1. Mn2SSe (C222): GGA-PBE (remark: doubtful) ΔEf -0.58 eV per atom
2. Ga3AlN4 (Pm), (001)-plane biaxial strain: -0.75%: GFN1-xTB (tight binding) ΔE vs. the undeformed cell 0.894 meV per atom, average in-plane stress (tensile positive) -1.524 GPa